{"compound": "cubic AlCo4LiSe8", "space_group": "F-43m", "method": "PET-OMat-S (machine-learned potential)", "E_f [eV/atom]": -0.5}
{"compound": "cubic Ba4O12SnZr3", "space_group": "Im-3m", "method": "GGA-PBE", "E_f [eV/atom]": -3.0}
{"compound": "orthorhombic Ba2O9SrTi3", "space_group": "Cmmm", "method": "revPBE", "remark": "doubtful: it includes the strain energy of another functional's geometry", "E_f [eV/atom]": -2.9}
{"compound": "tetragonal Cr2FeMn", "space_group": "P4/mmm", "method": "GGA-PBE", "remark": "doubtful", "E_f [eV/atom]": 0.1}
{"compound": "HfVSe4", "space_group": "P2/m", "method": "GGA-PBE", "remark": "doubtful: it includes the strain energy of another functional's geometry", "E_f [eV/atom]": -1.0}
{"compound": "GaB5N5P", "space_group": "P3m1", "method": "PET-OMAD-S (machine-learned potential)", "remark": "doubtful: it includes the strain energy of another functional's geometry", "E_f [eV/atom]": -0.3}
{"compound": "trigonal HfS6Zr2", "space_group": "P-3m1", "method": "rev-vdW-DF2", "E_f [eV/atom]": -1.7}
{"compound": "tetragonal CrMoO12TeW", "space_group": "P4", "method": "GGA-PBE", "remark": "doubtful: it includes the strain energy of another functional's geometry", "E_f [eV/atom]": -1.5}
{"compound": "tetragonal Ca2CoGe2O7", "space_group": "P-421m", "method": "PBE+U", "E_f [eV/atom]": -2.5}
{"compound": "tetragonal ordered Mg0.2Cd0.8Te", "space_group": "I-4m2", "method": "PET-OMat-S (machine-learned potential)", "E_f [eV/atom]": -0.5}
{"compound": "δ-NNb", "method": "GGA-PBE", "E_f [eV/atom]": -1.0, "experimental value": "NNb (phase not stated): formation enthalpy = -235.1 kJ/mol, or -1.218 eV/atom (298 K)"}
{"compound": "hexagonal HfN2W", "space_group": "P-6m2", "method": "GGA-PBE", "E_f [eV/atom]": -0.8}